Formula & Symmetry & System & Functional & Result \\
\hline
monoclinic ordered Zr$_{0.5}$Ti$_{0.5}$O$_2$ & No. 12 & (010) biaxial strain, ε = -0.75% & PET-OMat-S (machine-learned potential) & wavenumber of the lowest-lying optical phonon at the Brillouin zone centre (negative if imaginary) 103.0 cm^-1 \\
hexagonal Al1 In2 O6 Sc1 & No. 187 & - & MACE-MPA-0 (machine-learned potential) & wavenumber of the lowest-lying optical phonon at the Brillouin zone centre (negative if imaginary) 80.73 cm^-1 \\
rhombohedral Bi1 O6 Sr2 Ta1 & No. 148 & (0001) biaxial strain, ε = +1% & PBEsol & wavenumber of the lowest-lying optical phonon at the Brillouin zone centre (negative if imaginary) 70.92 cm^-1; mean high-frequency relative permittivity 5.564; long-wavelength refractive index n$_∞$ averaged over polarisation directions 2.359; signed birefringence (n$_ε$ − n$_ω$) -0.055 \\
trigonal Al1 As3 Ga2 & No. 156 & (0001) biaxial strain, ε = +3% & PET-OMAD-S+D3(BJ) (machine-learned potential) & wavenumber of the lowest-lying optical phonon at the Brillouin zone centre (negative if imaginary) 52.23 cm^-1 \\
cubic Pd3 Ta1 & No. 221 & in the TaRh$_3$ lattice & PET-OMat-S (machine-learned potential) & wavenumber of the lowest-lying optical phonon at the Brillouin zone centre (negative if imaginary) 113.0 cm^-1 \\
cubic perovskite MgTiO$_3$ & - & pressurized to 8 GPa & BLYP & wavenumber of the lowest-lying optical phonon at the Brillouin zone centre (negative if imaginary) -235.7 cm^-1 \\
cubic Cs1 Li1 Mo1 Se4 & No. 216 & - & PBEsol & wavenumber of the lowest-lying optical phonon at the Brillouin zone centre (negative if imaginary) -40.27 cm^-1; signed birefringence (n$_ε$ − n$_ω$) 0.000 \\
orthorhombic Mg1 O4 Sn3 & No. 38 & (001) biaxial strain, ε = +0.8% & PBE+D3(BJ) & wavenumber of the lowest-lying optical phonon at the Brillouin zone centre (negative if imaginary) 76.32 cm^-1; mean high-frequency relative permittivity 6.385 \\